Simulation summary

CaHfN2 in R-3m, #166, neutral N vacancy defect | r²SCAN with the RPA's correction | RPA-corrected nitrogen vacancy formation energy: 3.69 eV
MgIn2N2 in R-3m, #166, neutral N vacancy defect | r²SCAN with the RPA's correction | RPA-corrected nitrogen vacancy formation energy: 0.90 eV
rock-salt YN, neutral N vacancy defect | r²SCAN with the RPA's correction | RPA-corrected nitrogen vacancy formation energy: 2.81 eV
CdSiN2 in Pna21, neutral N vacancy | r²SCAN with the RPA's correction | RPA-corrected nitrogen vacancy formation energy: 4.16 eV
YSc5N6 in C2/m, neutral N vacancy | r²SCAN with the RPA's correction | RPA-corrected nitrogen vacancy formation energy: 3.00 eV